First-principles data

Crystal  Symmetry  Theory  BSE absorption cross-section at the first S K-edge peak [Mb]
trifluorosulfonium tetrafluoroborate  P2_12_12_1  the Bethe-Salpeter equation for an X-ray absorption spectrum (on r2SCAN's bands)  1.45
thionyl fluoride  Pmn2_1  the Bethe-Salpeter equation for an X-ray absorption spectrum (on r2SCAN's bands)  0.73
F12S2Si  R-3m  the Bethe-Salpeter equation for an X-ray absorption spectrum (on r2SCAN's bands)  1.54
F8SSi  R3m  the Bethe-Salpeter equation for an X-ray absorption spectrum (on r2SCAN's bands)  1.49